Simulation summary

We ran DFT (r2SCAN) on a dilute S dopant in FeAl (P4/mmm) (remark: it replaces Fe; with a chemical potential of -0.19 eV for the replaced atom) and found that its solution enthalpy referenced to the pure solute element is 1.29 eV. We ran r²SCAN+rVV10 on a dilute Sr dopant in Bi8Se9 (R-3m) (remark: it replaces Bi; with a chemical potential of 0.0 eV for the replaced atom) and found that its solution enthalpy referenced to the pure solute element is -3.81 eV.